Computed values

NaCl-type ScBi, r2SCAN structure | GGA-PBEsol (remark: without dispersion, so weakly bound layers or chains may lie too far apart) | ballistic conductance per area (across the (001) plane) 0.172 ×10¹⁵ S/m² | ballistic conductance per area (across the (110) plane) 0.178 ×10¹⁵ S/m² | ballistic conductance per area (across the (111) plane) 0.182 ×10¹⁵ S/m²
reaction Ru(PhEt)(chd)* → Ru(chd)* + PhEt* on Ru(0001) precovered with 1.3 PhEt per nm², 1.59 nm² cell, PhEt: ethylbenzene, chd: 1,3-cyclohexadiene | RPBE//rev-vdW-DF2 (remark: any barrier to entering the layer is left out; the saddle is mainly another motion than the bond's breaking) | energy of the transition state relative to the gas-phase reactant 2.72 eV
gas-phase dissociative ionization e⁻ + MoO2Et → Mo(O)Et⁺ (rearranged) + O + 2 e⁻ | B2GP-PLYP-D3(BJ)//ωB97X-D3(BJ) (remark: not checked against measurements; a ground state's spin is unsure) | thermochemical threshold energy at 0 K 14.08 eV
scandium-doped ZrO₂, antipolar orthorhombic phase (Pbca), 6.25% of cation sites doped, 1.56% of oxygen sites vacant as compensation, clamped to the polar phase's (001) plane at +2% biaxial strain, in its own lowest orientation, one quasi-random Zr30Sc2O63 cell | GGA-PBEsol (remark: not checked against measurements) | shortest edge of the pseudocubic cell 4.945 Å | middle edge of the pseudocubic cell 5.151 Å | longest edge of the pseudocubic cell 5.351 Å
interstitial O at the Si-terminated CoSi₂(111) ∥ Ta-terminated WC-prototype TaN(0001) coincidence interface, most stable interstitial site, one solute atom per 0.86 nm², matched at 7:12 surface cells, rotated by 10.9°, TaN strained by -2.2% and -2.2% | r²SCAN (remark: not checked against measurements; an idealized interface, with no sites tried inside the TaN) | segregation energy from an interstitial site in bulk CoSi2 (negative if bound) -1.56 eV
Si(001)-2×1 with all other surface sites capped by H, band of the umbrella of GeH3 bonded to Ge (2 modes per cell) at the reacting site after the step Ge2H6(g) → GeH3* + GeH3* (at the two atoms of one dimer (bare Ge and bare Ge)), 2.4 nm² cell | GGA-PBEsol (remark: the product may have lower forms) | harmonic wavenumber (intensity-weighted mean) 728 cm-1
dissociation of an isolated TaCl₂Br₃ molecule into TaCl₂Br₂ and Br⁻ upon capture of a free electron | PBE0-D3(BJ)//ωB97X-D3(BJ) (remark: not checked against measurements) | thermochemical threshold energy at 0 K -0.34 eV
gaseous TiHCl3⁺, doublet, rearranged, cation of: trichlorohydridotitanium | ωB97X-D3(BJ) | Hirshfeld charge on the Ti atom 0.69 e | Hirshfeld charge on the H atom 0.21 e | least positive Hirshfeld charge on one Cl atom -0.05 e | most positive Hirshfeld charge on one Cl atom 0.18 e | Hirshfeld spin population on the Ti atom 0.99 | Hirshfeld spin population on the H atom 0.00
the gas-phase dissociative ionization e⁻ + FeBr2 → FeBr + Br⁺ + 2 e⁻ | B2GP-PLYP-D3(BJ)//ωB97X-D3(BJ) (remark: not checked against measurements; a ground state's spin is unsure) | thermochemical threshold energy at 0 K 15.70 eV
hydroxylated wurtzite ZnO(0001) (5.6 bridging OH/nm²), full inhibitor layer of (dimethylamino)trimethylsilane (bound by SiMe3(NMe2) + H* → SiC3H9* + C2H7N), 1.44 nm² cell, 2.8 molecules per nm² | rev-vdW-DF2//r2SCAN+rVV10 (remark: r2SCAN+rVV10 missed its lab check on layers' densities and losses; this layer may not form) | mean reaction energy per molecule -0.98 eV | reaction energy of putting back the most weakly held molecule -1.08 eV
H-covered Si₀.₅Ge₀.₅(100) surface (2×1, 1 H on each dimer atom), etch step (*Si)2SiF2 + HF(g) → (*Si)SiF3 + *SiH (HF breaking the Si-Si back bond; once the site has reacted with 1 HF), at the Si that starts bonded to F at 1.60, F at 1.61, Si at 2.34 and Si at 2.35 Å, whose 2.35 Å bond breaks, 1.22 nm² cell | transition-state theory on rev-vdW-DF2//r2SCAN+rVV10 (remark: r2SCAN+rVV10 missed its lab check on barriers; a lower path may exist; one random arrangement of the alloy) | log10 of the rate of crossing the barrier in s⁻¹ (from the gas at 1 Torr, per free site, 25 °C) -16.7 | log10 of the rate of crossing the barrier in s⁻¹ (from the gas at 1 Torr, per free site, 250 °C) -8.2 | log10 of the rate of crossing the barrier in s⁻¹ (from the gas at 1 Torr, per free site, 600 °C) -3.6 | log10 of the rate constant of crossing the barrier in s⁻¹ (from the adsorbed state, 25 °C) -11.4 | log10 of the rate constant of crossing the barrier in s⁻¹ (from the adsorbed state, 250 °C) -1.3
substitutional Re on the Se site in freestanding 2H-WSe₂ monolayer | HSE (remark: a hybrid suits the metal reservoir poorly; a lower bound, as the guest's own compounds aren't counted; not checked against measurements) | formation energy when neutral (W-rich, with Re from hcp Re) 4.76 eV | formation energy when neutral (Se-rich, with Re from hcp Re) 5.74 eV
initially clean, siloxane-terminated α-quartz SiO₂(0001) surface after adsorption of 1.4 HBr molecules per nm², 1.44 nm² cell | r2SCAN+rVV10 (remark: a rebuilt layer, which a real surface needn't reach; from a provisional projection) | mean Br-Si ICOHP (added Br bonded to 1 Si) -7.65 eV | mean Br-Si bond order ICOBI (added Br bonded to 1 Si) 0.97
SiMe3(OEt) adsorbed on bare Cu(111), coverage 0.67 per nm², intact | r2SCAN+rVV10 | deformation energy of the surface 0.05 eV | deformation energy of the adsorbate 0.09 eV | interaction energy of the deformed adsorbate and surface -0.95 eV | nonlocal dispersion term of the adsorption energy -0.55 eV
a-InGaZnO₄, In atom (neighbours O at 2.15, 2.21, 2.22 and 2.25 Å; H at 2.09 Å; nearest metal Zn at 2.97 Å; 1.85 Å from the defect) with the most spin in its sphere at an O vacancy holding one H (charge 0; as H on metal; the missing O was bonded to 1 In, 1 Ga and 1 Zn; nearest metals In at 1.9 Å, Zn at 2.0 Å, Ga at 2.3 Å, In at 2.8 Å and In at 3.5 Å) | HSE06 on r2SCAN geometries (remark: not checked against measurements; a learned potential made the glass; it may ionize in a larger cell; this method's Ga and In couplings were 30 to 70% too small in two measured radicals; the isotropic part lacks core polarization; this form is never the stable one in HSE06) | isotropic ¹¹⁵In hyperfine coupling 3700 MHz | principal ¹¹⁵In hyperfine value (smallest in size) 3638 MHz | principal ¹¹⁵In hyperfine value (middle in size) 3642 MHz | principal ¹¹⁵In hyperfine value (largest in size) 3820 MHz
gas-phase reaction TiEt(OMe)3 → TiH(OMe)3 + C2H4 | CCSD(T)//PBE0-D3(BJ) (remark: not checked against measurements) | activation enthalpy at 298 K (one step) 152.4 kJ/mol
AlH2(Me-amd) adsorbed on Ir(111), Me-amd: N,N'-dimethylacetamidinate | optB88-vdW//rev-vdW-DF2 (remark: the same calculation in rev-vdW-DF2 missed its lab check; a bond is so stretched that an adsorbate may be little more than its pieces) | adsorption energy (negative if bound) -4.05 eV | formation energy (against Al(s), CH4(g), NH3(g) and H2(g)) -0.22 eV
bare AlN(10-10), surface N atom (bonded to H and 3 Al; level with the adsorbate-free surface's top heavy atom; one of 2 alike) beside reacted H2O2 (split into O2 (on Al) and 2 × H (on N)), coverage 1.08 per nm² | PBEsol ΔSCF on r2SCAN+rVV10 geometries (remark: its lab check passed, but had no case like this; other products may be lower) | core-level N 1s binding energy (from the vacuum level of the adsorbate-free surface, calibrated to one measured line) 402.38 eV | core-level N 1s binding-energy shift (relative to the substrate's own line) 1.03 eV
C11b WSi₂ (-4 7 -1)/(1 -6 13) 67° asymmetric grain boundary | PBEsol + SOC + Landauer transport (remark: the same calculation in r2SCAN missed its lab check on pure metals' clean boundaries; sensitive to the cell, as the crystal has few channels) | specific resistance 41.5 fΩ m² | mean electron reflection probability (incident from the (-4 7 -1) grain) 84.6 % | mean electron reflection probability (incident from the (1 -6 13) grain) 87.4 % | Landauer conductance per area 0.02073 ×10¹⁵ S/m²
freestanding TiO₂ thin film with (001) surfaces and 5 cation layers derived from the orthorhombic α-PbO₂-type structure (Pbcn), indexed on a 4.5 × 5.5 × 4.9 Å cell, bare | HSE06 on r2SCAN+rVV10 geometries (remark: not checked against measurements; the k-mesh can miss a band edge) | ionisation energy (mean of both faces) 7.92 eV | electron affinity (mean of both faces) 3.89 eV | calculated band gap (counting any surface states) 4.0 eV
Ce-doped polar orthorhombic ZrO₂ (Pca2₁) with Ce on 6.25% of cation sites, (001) film at -1% biaxial strain, one quasi-random Zr30Ce2O64 cell, uniform polarization reversal through the tetragonal structure | r2SCAN+rVV10 (remark: this method missed its lab check; real films switch at far lower fields) | intrinsic coercive field from the path's steepest slope (forward) 9.1 MV/cm | intrinsic coercive field from the path's steepest slope (backward) 8.6 MV/cm
first transition state in the aqueous cleavage of the Si-C bond of Si(OH)3-C2H5 (a cluster model of a low-k film, as made or after a plasma) by water, 3 further explicit waters, in pure water, dissociative path; at this point: Si-C breaks and 3 H transfers | B3LYP-D4/C-PCM | Si-C distance (bond to the leaving group) 2.045 Å | magnitude of the imaginary frequency 1056 cm-1
GaF3(01-12) with one added GaF3 unit, reaction Ga* + 3 F* + 2 Al(CH3)3(g) → GaF(CH3)2(g) + 2 AlF(CH3)2(g) at the added Ga atom (originally bonded to 6 F), 2.01 nm² cell | ωB97M-V//r2SCAN+rVV10 (remark: r2SCAN+rVV10 missed its lab check on which materials etch) | overall reaction energy per atom removed 0.05 eV
aqueous conversion of [La(C6H5O7)(H2O)6] (capped square antiprismatic, singlet, ligand bound by 3 carboxyl O, protonated at alcohol O) to [La(C6H5O7)(H2O)6] (capped square antiprismatic, singlet, ligand bound by 1 alcohol OH and 2 carboxyl O, protonated at coordinated alcohol O), ligand, in any protonation state: citrate | ωB97M-V/SMD//B3LYP-D4 with 12 explicit outer waters and a learned potential's vibrations (remark: not checked against measurements; unsure by about 10 kJ/mol) | standard Gibbs energy change at 25 °C 4.0 kJ/mol
single Ti atom on freestanding 1H-MoS₂ monolayer with one S vacancy in the top S layer, where it lands from above | r2SCAN+rVV10 | Bader charge of Ti 1.20 e | Hirshfeld moment of Ti 0.00 μB | net spin moment 0 μB | shortest Ti-Mo distance 2.54 Å | shortest Ti-S distance 2.66 Å
hydrogenated amorphous silicon carbide (SiC:H) with 42% H (modelled as Si40C44H60), reaction Si-CH3 + HF → Si-F + CH4 of one molecule with one Si-CH3 bond, at one 1.88 Å bond picked as typical, with the attacked Si bonded to 4 C, and the leaving C to 3 H and 1 Si at angles of 106°, 108° and 120° to the bond | PBE0-D3(BJ) on r2SCAN+rVV10 geometries (remark: the same calculation in r2SCAN+rVV10 missed its lab check on reaction energies; the glass is a bond-switching model) | reaction energy (from the free gas and the empty glass, with the by-product removed to the gas, negative if favourable) -1.51 eV
SiH₄* -> SiH₃* + H* on δ-Ni₂Si(100) with Ni termination, in the b < a < c setting | RPBE//rev-vdW-DF2 | activation barrier from the adsorbed reactant 0.02 eV | energy of the transition state relative to the gas-phase reactant -1.08 eV
gaseous Y(SiH3)Cl2, name: dichloro(silyl)yttrium | ωB97M-V without VV10//ωB97X-D3(BJ) | dipole moment 1.09 D
Mo(110) with half a monolayer of O adsorbed at three-fold hollows in a (2×1) pattern, C atom (bonded to 3 H and C; 2.5 Å above the adsorbate-free surface's top heavy atom) of intact adsorbed acetylacetone (enol), coverage 0.89 per nm² | PBEsol ΔSCF on r2SCAN+rVV10 geometries (remark: not checked against measurements; at best metastable, as a reacted form is lower) | core-level C 1s binding-energy shift (relative to C bonded to 3 H and C in gaseous Hacac, 1.50 Å from its heavy neighbour, after adding the adsorbate-free surface's work function) -0.84 eV
reaction Ti(NH2)CpCl2* → TiCp(NH)Cl2* + H* on N/Ti-terminated TiN(100) | r2SCAN+rVV10//rev-vdW-DF2 (remark: this method puts whole depositions too far uphill) | reaction energy (each species adsorbed separately) 0.89 eV
an adatom of O on free-standing monolayer GeS (puckered) | HSE | most stable charge with Fermi level in mid gap 0.00 e | highest stable charge 0.00 e | lowest stable charge -2 e
amorphous In-Ga oxide (In:Ga = 1:1), O atom (bonded to 1 In and 2 Ga; 3.63 Å from the defect) at interstitial H (charge -1; as H on metal; nearest metals In at 1.7 Å, In at 2.0 Å, Ga at 3.2 Å, Ga at 3.5 Å and In at 3.5 Å) | r²SCAN (remark: not checked against measurements; a learned potential made the glass; usually not the lowest form at this charge; includes a lasting rearrangement of the glass; without the cell's charged background, about 0.2 eV higher per unit of positive charge; with the core hole its sign may differ) | initial-state O 1s binding-energy shift (relative to its element's mean in the defect-free film) -0.15 eV | initial-state O 1s binding-energy shift (relative to the same atom without the defect) -0.07 eV